| crystal | space group | case | theory | result |
|---|---|---|---|---|
| Fe-Pt-Pd-Ni compound FePtPdNi5 | P4/mmm | - | EAM (force field) | V/N 12 Å^3/atom |
| CoPtPdSi3 (cobalt platinum palladium silicide) | P4mm | at a pressure of 5 GPa | PBEsol | density of states N(E) averaged over approximately EF ± 0.2 eV 0.503 states/eV per atom |